DFT results

Q: What does MACE-MPA-0 (machine-learned potential) give for MnPt₉Au₂ (space group P4/mmm) (biaxial ε∥ = +1.5%, (100) plane)?
A: The strain energy per atom is 3.625 meV per atom and the mean in-plane stress σ∥ (positive = tensile) is 2.333 GPa.